{"formula": "Ga2AlP2As", "sg": "I4/mmm", "xc": "PBEsol+D3(BJ)", "formation energy per atom [eV per atom]": -0.2}